First-principles data

Crystal & Symmetry & Theory & Calculated E_gap [eV] \\
\hline
K2AsS3 & C2/m, no. 12 & HSE06 hybrid DFT & 2.98 \\
BaBS3 & P1, no. 1 & HSE06 hybrid DFT & 2.63 \\
BiScTeO6 & P-31c & HSE06 hybrid DFT & 3.52 \\
Mg2InSbO6 & R3 & HSE06 hybrid DFT & 4.07 \\